DFT results

crystal  symmetry  system  theory  remark  highest zone-center phonon [cm⁻¹]
Cu3Au-type NbIr3  -  +2.25% biaxial strain in the (001) plane  SevenNet-l3i5 (machine-learned potential)  without LO-TO splitting  170
orthorhombic Au3Cu5  Cmmm  -1.2% biaxial strain in the (001) plane  MACE-MPA-0 (machine-learned potential)  without LO-TO splitting  201
monoclinic RbO3Cl  P2_1/m  -  GGA-PBEsol  without LO-TO splitting  933
tetragonal Mg2La2Pd  I4/mmm  -  GGA-PBEsol  without LO-TO splitting  212
monoclinic Sc3Ga2N5  C2/m  -  PET-MAD-S 1.6 (machine-learned potential)  without LO-TO splitting  648
MgGaInSe2Te2  C2  -  GGA-PBEsol  without LO-TO splitting  256
Au2BrI  P-421m  at 2 GPa  HSE06+D3(BJ)  without LO-TO splitting  248
tetragonal BaSrCa2P2O  I4mm  +1% uniaxial strain along [001]  HISS  without LO-TO splitting  401
tetragonal ZrCoAl5  P4/mmm  -  GGA-PBEsol  without LO-TO splitting  390
trigonal YSc2Al3N6  P3m1  -  GGA-PBEsol  without LO-TO splitting  706
orthorhombic Rb2PtSe2  Immm  +1.2% biaxial strain in the (100) plane  B3LYP  without LO-TO splitting  203
HfTiSe4  C2/m  -  r2SCAN+rVV10  without LO-TO splitting  271
orthorhombic Na2SnBr4  Cmmm  -  r²SCAN  without LO-TO splitting  182
trigonal CsKSeF6  P312  -  GGA-PBEsol  without LO-TO splitting  515
hexagonal Na2AgAuS2  P-6m2  -  r²SCAN  without LO-TO splitting  223
YSc4InN6  P-3m1  -  r²SCAN  without LO-TO splitting  643